Computed values

Within HISS, a Sn_Cd center in rhombohedral cadmium cyanamide (No. 166) (1 in 8) is found to have a calculated maximum bandgap in the neighbourhood of the Fermi energy of 3.096 eV and a calculated energy gap between occupied and unoccupied states of 3.096 eV.